First-principles data

According to CCSD(T) with measured sublimation enthalpies, the reaction Mo(PhEt)2(g) + 16 H2O2(g) → Mo(s) + 16 CO2(g) + 26 H2(g) (PhEt: ethylbenzene) has a ΔH(298 K) of reaction of -44.41 eV.

At the CCSD(T) with measured sublimation enthalpies level, the reaction RuOF4(g) + 1/3 Al(CH3)3(g) → Ru(s) + 1/3 AlF3(g) + CF2O(g) + H2(g) + HF(g) shows a ΔH(298 K) of reaction of -5.66 eV.

According to ωB97M(2) with measured sublimation enthalpies, the reaction Rh(hfac)(CO)2(g) + 7/2 O3(g) → Rh(s) + 5/2 CF2O(g) + 1/2 CO2(g) + 4 CO(g) + 7/2 O2(g) + HF(g) (hfac: hexafluoroacetylacetonate) (remark: the same calculation in ωB97M-V missed its lab check) has a ΔH(298 K) of reaction of -11.93 eV.